Computed values

Q: What does revPBE+D3(BJ) give for BiRb₃ (P6₃/mmc, hexagonal) (remark: doubtful: it includes the strain energy of another functional's geometry)?
A: The formation energy is -0.3 eV/atom.

Task: estimate the optB88-vdW result for a neutral Si vacancy (next to 1 Ge and 3 Si) in Ge₃Si₂Sn (P3m1, trigonal) (supercell of 24 atoms).
Answer: density of states within about 0.4 eV of the Fermi level 0.229 states/eV per atom